First-principles data

* O12S3Sc2 [R-3c]: hybrid DFT (HSE06) ΔEf -2.20 eV per atom; vs expt.: O12S3Sc2 (R-3): formation enthalpy = -881 kcal/mol (298 K, solution calorimetry)
* IrZr [Cmcm]: DFT (r2SCAN) B0 200 GPa
* GeMg2O4 [Fd-3m]: hybrid DFT (HSE06) computed minimum direct energy gap 5.25 eV, computed Eg (with SOC) 5.24 eV, ρ 4.39 g/cm³, energy relative to the most stable decomposition products -14 meV/atom; vs expt.: density = 4.38 g/cm³ (spinel); GeMg2O4 (spinel, Fd-3m): optical gap = 5.1 eV (film, spectroscopic ellipsometry)
* As3Cd4Cs [P4/mmm]: hybrid DFT (HSE06) computed E_gap 0.82 eV